crystal & space group & case & theory & result \\
\hline
Ga$_{3}$Ru$_{7}$ & C2/m & - & DFT-HSE06 & density of electronic states g(E) within roughly 0.2 eV on either side of the Fermi level 0.383 states/eV per atom \\
Co$_{3}$Ru$_{2}$ & P4/mmm & - & DFT-r2SCAN & net magnetization 1.10 Bohr magnetons per atom \\
CdLi$_{2}$Se$_{3}$SiTe & Cm & - & MACE-MPA-0 (machine-learned potential) & E$_{form}$ -0.74 eV per atom \\
OY$_{3}$Zr & Pm$\bar{3}$m & - & DFT-PBEsol & E$_{form}$ -1.15 eV per atom \\
Au$_{3}$Sn$_{4}$ & R$\bar{3}$m & - & optB88-vdW & density of electronic states g(E) within roughly 0.2 eV on either side of the Fermi level 0.447 states/eV per atom \\
Cu$_{8}$Ge & I4/mmm & - & PET-MAD-S 1.6 (machine-learned potential) & E$_{form}$ 0.02 eV per atom \\
ordered Si$_{0.75}$Ge$_{0.25}$C & Cm & ordered, space group Cm, 38% unlike pairs & DFT-PBEsol & mean atomic volume 10.7 Å3/atom \\
Cd$_{4}$S$_{2}$Se$_{3}$Sn & R$\bar{3}$m & - & PET-OMat-S (machine-learned potential) & c$_{44}$ 27.57 GPa; ν (Hill average) 0.308; longitudinal acoustic velocity (polycrystalline average) 3.910 km/s; speed of sound (shear waves, polycrystal) 2.058 km/s; θ$_{D}$ from the mean sound velocity 239.7 K \\
Fe7Ni & Pmmm & - & DFT-PBEsol & calculated E$_{gap}$ 0.00 eV \\
Ta5Nb3 & P4/mmm & - & DFT (LDA) & density of electronic states g(E) within roughly 0.2 eV on either side of the Fermi level 1.477 states/eV per atom \\
Y2C3N6 & C2/m & +2.4% biaxial strain in the (001) plane, other dimensions held & PET-OMat-S (machine-learned potential) & total energy per atom referenced to zero strain 8.046 meV/atom; average in-plane stress (tensile positive) 3.926 GPa \\
CoCu$_{5}$Pt & Cm & - & DFT-PBEsol & density of electronic states g(E) within roughly 0.2 eV on either side of the Fermi level 0.716 states/eV per atom; spin polarisation in the vicinity of the Fermi level -53.28 %; largest on-site spin moment 1.581 μB \\
HfZr7C4P & R3m & - & DFT-PBEsol & K$_{0}$ 140 GPa \\
ordered CdSe$_{0.5}$Te$_{0.5}$ & - & 2D form & rMS-RPBEl & density of electronic states g(E) within roughly 0.2 eV on either side of the Fermi level 0.187 states/eV per atom \\
AlV$_{8}$ & Immm & - & DFT-r2SCAN & mean atomic volume 13.6 Å3/atom \\
Zr4HfTaMo2C8 & C2/m & - & BEEF-vdW & density of electronic states g(E) within roughly 0.4 eV on either side of the Fermi level 0.349 states/eV per atom \\